Simulation summary

## Ta2N (space group P-3m1), r2SCAN structure
r2SCAN with spin–orbit coupling + Boltzmann transport with a constant mean free path results
remark: the same calculation in r2SCAN missed its lab check
ordinary low-field Hall coefficient R_H for B ∥ a at 295 K (negative for electrons): -0.520 ×10⁻¹⁰ m³/C
weak-field ordinary Hall constant at 295 K for a c-axis field (positive if hole-like): -0.660 ×10⁻¹⁰ m³/C
direction-averaged ordinary low-field Hall coefficient R_H at 295 K (negative for electrons): -0.567 ×10⁻¹⁰ m³/C